First-principles data

Task: estimate the PET-OMat-S (machine-learned potential) result for the Rh-Mg-Al compound Rh5MgAl4 [P4/mmm].
Answer: elastic stiffness constant C44 98.63 GPa, Poisson's ratio νH in the Hill approximation 0.257, speed of sound (longitudinal, polycrystalline) 6.186 km s⁻¹, aggregate shear-wave velocity VS 3.537 km s⁻¹ and Debye temperature ΘD from the average sound velocity 487.6 K